Calculated properties

SrCaCuSe₃ [Cmcm] by r2SCAN+rVV10 -> permittivity at 633 nm (ε1) 2.5, permittivity at 633 nm (ε2) 0.70